DFT results

Ga_As near the Al2O3/In0.5Ga0.5As(001) heterointerface on the cation-terminated face, site 5.0 Å inside In0.5Ga0.5As from interface 1, where the upper (001) face of In0.5Ga0.5As, terminated by cations, meets Al2O3, with 2 Ga and 2 In nearest neighbours / TASK (remark: one site in one model; shallow levels aren't counted) / charge state with minimum formation energy at the In0.5Ga0.5As VBM 0.00 e / charge state with the lowest formation energy for EF at the CBM of In0.5Ga0.5As -2 e